formula  space group  functional  CIE 1976 lightness  a*  CIELAB yellow-blue coordinate b*  CIE 1976 a,b chroma
GaPt  P6_3/mmc  r2SCAN  78  2  2  3
Ni2AgGa2  P4/mbm  r2SCAN  79  0.00  6  6
Sc2Ni6Si  P-3m1  r2SCAN  82  1  2  2
Mg2MoRh5B2  P4/mbm  r2SCAN  77  -1  -4  4
PtPd6Nb2  C2/m  r2SCAN  81  0.00  0.00  0.00
Sn4AuNi3La2  P-4m2  r2SCAN  74  1  7  7
MnH2Se2  C2/m  r2SCAN+rVV10  63  0.00  -2  2
Mg2PdPt  Fm-3m  r2SCAN  85  -1  9  9